Computed values

With r2SCAN meta-GGA, we obtain for TlAlPAs [R3m] (remark: without LO-TO splitting) a top zone-centre optical mode of 414 cm⁻¹. Calculations on CsK2RhCl6 [R-3] (at 6 GPa) with HSE06 hybrid DFT yield an atomic volume of 25.0 A^3/atom. Calculations on Ca2CuO3 [Immm] (+0.5% uniaxial strain along [001]) with PET-MAD-S 1.6 (machine-learned potential) yield an E(ε) − E(0) of 0.200 meV/atom and a uniaxial normal stress (compression negative) of 1.034 GPa. Calculations on trigonal MgBe5S2Te4 [P3m1, No. 156] (uniaxial strain ε = +3% along [0001]) with GGA-PBEsol yield an E(ε) − E(0) of 7.252 meV/atom and a uniaxial normal stress (compression negative) of 3.684 GPa. With GGA-PBEsol, we obtain for orthorhombic Sc3SiTe2 [Immm, No. 71] a DOS near E_F (about ±0.2 eV) of 0.392 states/eV per atom, an arithmetic mean of the Voigt and Reuss shear moduli of 43.57 GPa, an aggregate Young's modulus Y (VRH) of 109.0 GPa, a polycrystalline Poisson's ratio ν (Hill average) of 0.251, an aggregate compressional wave velocity V_P of 5.093 km/s and a transverse wave speed c_T in a polycrystalline solid of 2.939 km/s. Calculations on tetragonal MnNi2Ga [P4/mmm, No. 123] (with the lattice vectors of MnIr2Ga) with r²SCAN+rVV10 yield a DOS near E_F (about ±0.2 eV) of 0.647 states/eV per atom, a mean magnitude of the group velocity on the Fermi surface of 3.455 10⁵ m/s, a spin polarization near the Fermi level of -48.21 % and a maximum atom-resolved spin moment of 4.032 μB. As measured, unstrained MnNi2Ga (L2_1, Fm-3m) has an ordered moment of 2.74 μB (for Mn, extrapolated to 0 K by fit, polarised neutron scattering). Calculations on trigonal Hf2S3Te [P3m1, No. 156] with HSE06+D3(BJ) yield an elastic tensor component C33 of 56.08 GPa, an elastic tensor component C44 of 16.09 GPa and a polycrystalline Poisson's ratio ν (Hill average) of 0.210. With vdW-DF-C09, we obtain for tetragonal YCuZn5 [P4/mmm, No. 123] an atomic volume of 16.5 A^3/atom. Calculations on SrZnCu2As2 [P-3m1] with r²SCAN+SOC yield a DOS near E_F (about ±0.2 eV) of 0.088 states/eV per atom. Calculations on In3Al2P4N [Imm2] with PET-OMAD-S (machine-learned potential) yield an atomic volume of 20.8 A^3/atom. With optB88-vdW, we obtain for orthorhombic SrSn4Se5 [Immm, No. 71] (remark: doubtful: it includes the strain energy of another functional's geometry) an enthalpy of formation of -0.78 eV atom⁻¹. With HISS, we obtain for cubic Zn6In2N [Fm-3m, No. 225] (remark: doubtful: the k-mesh, or the interpolation on it, may be too coarse) a DOS near E_F (about ±0.2 eV) of 0.211 states/eV per atom. Calculations on orthorhombic Br4I3Cl [Imm2, No. 44] with PET-OMAD-S+D3(BJ) (machine-learned potential) yield an arithmetic mean of the Voigt and Reuss shear moduli of 10.86 GPa, an aggregate Young's modulus Y (VRH) of 26.27 GPa, a maximum phonon frequency at Γ (simulation cell) of 216.4 cm⁻¹, a ΔE_mix vs. Cmcm BrCl and Cmcm BrI of -8.421 meV/atom and a polycrystalline Poisson's ratio ν (Hill average) of 0.209. With r2SCAN meta-GGA, we obtain for thortveitite (Sc2Si2O7) [C2/m] (+3% biaxial strain in the (100) plane, other dimensions held) (remark: without LO-TO splitting) a top zone-centre optical mode of 1123 cm⁻¹. Calculations on Ga7P3As3Sb [R3m] with MACE-MPA-0 (machine-learned potential) yield a bulk modulus of 68 GPa. With GGA-PBEsol, we obtain for trigonal Ba2Cu [P-3m1, No. 164] a lowest zone-centre optic mode frequency (negative when imaginary) of 55.36 cm⁻¹, a phonon-limited basal-plane resistivity at 300 K of 42.74 μΩ·cm, a c-axis resistivity due to electron-phonon scattering at 300 K of 45.10 μΩ·cm, an electron-phonon coupling strength λ of 0.367 and an average distance an electron travels between collisions at 300 K of 5.727 nm.